Calculated properties

[RPBE//r2SCAN+rVV10] OH-terminated α-quartz SiO2(0001) (9.7 geminal silanols/nm²), etch step (*O)2Si(OH)2 + HF(g) + H2O(g) → (*O)2SiF(OH) + H2O(g) + H2O(g) (HF replacing OH, with H2O as the proton's relay), 1.44 nm² supercell (remark: r2SCAN+rVV10 missed its lab check on barriers): intrinsic activation energy (relative to the adsorbed reactant) = 1.14 eV, ΔETS (relative to the separated reactants) = 0.56 eV, reverse barrier from the adsorbed products = 1.16 eV, max_(i<j) (Ej − Ei) along the reaction path, including desorption = 1.14 eV